DFT results

Calculations on SnGaCuAg5 (Pmm2, no. 25) (P = 2.5 GPa) with revPBE yield an atomic volume of 17.8 A^3/atom. With DFT (LDA), we obtain for rock-salt MnTe (remark: not the ground state) a net magnetization of 1.93 μB/atom. Calculations on NbSiGeC (R3m) with PET-OMAD-S (machine-learned potential) (remark: without LO-TO splitting) yield an ω_max(Γ) of 663 1/cm. With DFT-PBE, we obtain for NiPtMnCo2Al5 (Pm, no. 6) (using the Fe5Co2MnPtNi cell parameters) a near-Fermi-level density of states (DOS, window half-width ≈ 0.2 eV) of 0.370 states/eV per atom, a spin polarisation of the electronic states near the Fermi level of -9.48 % and a highest spin moment of any atom of 1.340 μ_B. Calculations on 2H-ZnSe with PBE+D3(BJ) yield a computed bandgap energy of 1.27 eV. When ZnSe (P63mc) is measured, the band gap is 2.83 eV (wurtzite, 300 K). Calculations on MoRe2O9 (Cmmm, no. 65) with DFT-PBEsol (remark: doubtful) yield a near-Fermi-level density of states (DOS, window half-width ≈ 0.4 eV) of 0.300 states/eV per atom. With MACE-MPA-0 (machine-learned potential), we obtain for WSiC2 (P3m1, no. 156) (remark: without LO-TO splitting) an ω_max(Γ) of 741 1/cm. With PBE+rVV10L, we obtain for a freestanding sheet of ordered TiSe1.5S0.5 an electron affinity (EA) of 5.70 eV. Calculations on FeMnO3 (R3c, no. 161) (P = 3 GPa) with DFT-PBEsol yield a net magnetization of 1.39 μB/atom. Calculations on In4Cu (I4/mmm, no. 139) with DFT-r2SCAN (remark: doubtful: it includes the strain energy of another functional's geometry) yield a formation energy from the elements of 0.07 eV per atom. Calculations on AlIrCu (Pmmm, no. 47) with DFT-r2SCAN yield a near-Fermi-level density of states (DOS, window half-width ≈ 0.2 eV) of 0.341 states/eV per atom and a mean carrier speed at the Fermi energy of 8.379 10⁵ m/s. Calculations on CoPd3GeSi3 (Pm) (+1% biaxial strain in the (001) plane) with DFT (LDA) yield an atomic volume of 14.0 A^3/atom. Calculations on ordered Ga0.5Al0.5P0.75As0.25 (Pm, no. 6) with PBE+D3(BJ) yield a computed smallest valence-to-conduction band gap at the same k-point of 1.397 eV. Calculations on GaMn3 (Pm-3n, no. 223) with DFT-PBEsol yield a net magnetization of 0.21 μB/atom. As measured, GaMn3 (D022, I4/mmm) has a saturation moment per atom of 0.26 μB. With rev-vdW-DF2, we obtain for Sn4C3Ge (Amm2, no. 38) a near-Fermi-level density of states (DOS, window half-width ≈ 0.2 eV) of 0.071 states/eV per atom. Calculations on Ru3Sr2BaO9 (P4/mmm, no. 123) (+0.8% (100) biaxial strain) with DFT-PBEsol yield a near-Fermi-level density of states (DOS, window half-width ≈ 0.4 eV) of 0.613 states/eV per atom, a spin polarisation of the electronic states near the Fermi level of 0.41 %, a highest spin moment of any atom of 1.298 μ_B, an E(ε) − E(0) of 1.286 meV atom⁻¹ and an average in-plane stress (σ_xx + σ_yy)/2 (tensile > 0) of 2.196 GPa.